A15 Nb3Ga in Pm-3n
functional: LDA
DOS within ~0.2 eV of EF: 1.565 states/eV per atom

trigonal BN2Sb in P3m1, using the AlBN2 cell parameters
functional: PBEsol
DOS within ~0.2 eV of EF: 0.187 states/eV per atom
mean magnitude of the group velocity on the Fermi surface: 4.415 10⁵ m/s

tetragonal NbO6Pb2Ti in P4/mmm, +3% axial strain along [110] at fixed cross-section
functional: r2SCAN
DOS within ~0.2 eV of EF: 0.246 states/eV per atom
spin polarisation near the Fermi level: 29.52 %
maximum local spin moment: 0.415 μB

Ge2Sb2Te, two-dimensional (2D) nanosheet
functional: PW91
remark: doubtful
DOS within ~0.2 eV of EF: 0.499 states/eV per atom

tetragonal AgLiO in P4/mmm, at 2.5 GPa
functional: LDA
DOS within ~0.2 eV of EF: 0.099 states/eV per atom

orthorhombic Fe2Ni2PdPt3 in Pmm2, -2.4% uniaxial deformation along [001]
functional: PBE
DOS within ~0.2 eV of EF: 0.860 states/eV per atom
spin polarisation near the Fermi level: -51.30 %
maximum local spin moment: 3.154 μB

orthorhombic Si2VW in Pmmm
functional: PBE
DOS within ~0.2 eV of EF: 0.681 states/eV per atom
mean magnitude of the group velocity on the Fermi surface: 5.127 10⁵ m/s
Voigt–Reuss–Hill shear modulus: 87.32 GPa
VRH Young's modulus: 228.6 GPa
Voigt-Reuss-Hill Poisson ratio ν_VRH: 0.309
vL (polycrystal): 5.993 km s⁻¹

tetragonal NbO4Zr in P-4m2
functional: PBE
DOS within ~0.2 eV of EF: 0.651 states/eV per atom

monoclinic MoSi4Ti2Zr in Pm, -2% uniaxial deformation along [001]
functional: WC
remark: doubtful: the cell may not be fully relaxed
DOS within ~0.2 eV of EF: 0.595 states/eV per atom

tetragonal ordered Hf0.5Zr0.5N in P4/mmm, +1% biaxial strain parallel to (001)
functional: PBEsol
DOS within ~0.2 eV of EF: 0.305 states/eV per atom
mean magnitude of the group velocity on the Fermi surface: 10.35 10⁵ m/s
strain energy Es: 4.976 meV/atom
average in-plane stress (σxx + σyy)/2 (tensile > 0): 6.567 GPa

monoclinic Cu3Ni in C2/m
functional: PBEsol
DOS within ~0.2 eV of EF: 0.513 states/eV per atom

rhombohedral Nb2NiRuSi2 in R-3m
functional: TPSS
remark: doubtful
DOS within ~0.2 eV of EF: 0.310 states/eV per atom

trigonal CoCuIn in P3m1
functional: PBE
DOS within ~0.2 eV of EF: 0.734 states/eV per atom

tetragonal O6Pb2TaTi in P4/mmm, +0.5% uniaxial deformation along [100]
functional: TPSS
DOS within ~0.2 eV of EF: 0.288 states/eV per atom
spin polarisation near the Fermi level: 24.97 %

Ni5CuBi2 in Amm2
functional: WC
DOS within ~0.2 eV of EF: 1.022 states/eV per atom

tetragonal NbO6RuSr2 in I4/m
functional: r2SCAN
DOS within ~0.2 eV of EF: 0.295 states/eV per atom
spin polarisation near the Fermi level: -99.83 %
maximum local spin moment: 0.624 μB